Calculated properties

When BaMgO₄ (C2) is calculated with LDA (remark: doubtful), the directionally averaged hole effective mass (harmonic mean) is 2.474 mₑ. We ran TPSS on aluminium telluride (I4₁md) and found that its directionally averaged hole effective mass (harmonic mean) is 0.443 mₑ and its median optical excitation energy is 4.793 eV. We ran PBEsol on CdN₃TaZn (Cm) (1 + 1 superlattice) and found that its directionally averaged hole effective mass (harmonic mean) is 1.246 mₑ. When As₂Ba₂CuLi (C2/m) (1 + 1 superlattice) is calculated with LDA, the directionally averaged hole effective mass (harmonic mean) is 0.344 mₑ. When Na₂SSeSr (P3m1) (1 + 1 superlattice) is calculated with WC, the directionally averaged hole effective mass (harmonic mean) is 0.806 mₑ. We ran TASK on CsPPb (R3m) and found that its directionally averaged hole effective mass (harmonic mean) is 0.762 mₑ. When PtSSe₃Zr (Cm) is calculated with rev-vdW-DF2, the directionally averaged hole effective mass (harmonic mean) is 0.769 mₑ. When ordered Si₀.₅Ge₀.₅S₂ (P3̄m1) (1 + 1 superlattice) is calculated with SCAN, the directionally averaged hole effective mass (harmonic mean) is 0.512 mₑ.